{"compound": "YSc₂InN₄", "space_group": "I4/mmm", "system": "(100) surface plane, 9.3 Å thick film", "method": "DFT (r2SCAN)", "surface formation energy [J/m^2]": 1.06}
{"compound": "Ni₂AsBi", "space_group": "P6̄m2", "system": "(112̄0) surface plane, 7.6 Å thick film", "method": "PET-OMat-S (machine-learned potential)", "surface formation energy [J/m^2]": 0.75}
{"compound": "A-type Y2O3", "space_group": "P-3m1", "system": "(11-20) surface, 9.2 Å film", "method": "MACE-MPA-0 (machine-learned potential)", "surface formation energy [J/m^2]": 1.37, "expt.": "Y2O3 (cubic, Ia-3): mean surface energy 1.66 J/m² (surface enthalpy)"}
{"compound": "β-thorium chloride", "system": "(110) surface plane, 11.9 Å thick film", "method": "DFT (r2SCAN)", "surface formation energy [J/m^2]": 0.29}
{"compound": "Ta₃Ga₂", "space_group": "P4/mbm", "system": "(100) surface plane, 6.9 Å thick film", "method": "DFT-PBE", "remark": "doubtful: it includes the strain energy of another functional's geometry", "surface formation energy [J/m^2]": 2.59}
{"compound": "zinc-blende CdTe", "space_group": "F-43m", "system": "(110) surface, 11.7 Å film", "method": "PET-OMAD-S (machine-learned potential)", "surface formation energy [J/m^2]": 0.26}
{"compound": "TiGeSb", "space_group": "P4/nmm", "system": "(100) surface plane, 5.5 Å thick film", "method": "DFT-PBE", "remark": "doubtful: it includes the strain energy of another functional's geometry", "surface formation energy [J/m^2]": 1.28}
{"compound": "face-centered cubic gold", "system": "(001) surface plane, 4.1 Å thick film", "method": "PBE+D3", "remark": "doubtful: it includes the strain energy of another functional's geometry", "surface formation energy [J/m^2]": 2.02, "expt.": "Au (Fm-3m): mean surface energy 1.37 J/m²"}
{"compound": "Ti₄CN₃", "space_group": "R3̄m", "system": "(112̄0) surface plane, 4.5 Å thick film", "method": "DFT (r2SCAN)", "surface formation energy [J/m^2]": 3.34}
{"compound": "Ni₂GeSi", "space_group": "Pmc2₁", "system": "(010) surface plane, 11.3 Å thick film", "method": "optB86b-vdW", "remark": "doubtful: it includes the strain energy of another functional's geometry", "surface formation energy [J/m^2]": 2.23}
{"compound": "WMoC", "space_group": "P2₁2₁2", "system": "(010) surface plane, 5.2 Å thick film", "method": "vdW-DF-cx", "remark": "doubtful: it includes the strain energy of another functional's geometry", "surface formation energy [J/m^2]": 3.86}
{"compound": "Ta2AsP", "space_group": "Imm2", "system": "(010) surface, 3.4 Å film", "method": "DFT-PBEsol", "remark": "doubtful: it includes the strain energy of another functional's geometry", "surface formation energy [J/m^2]": 2.05}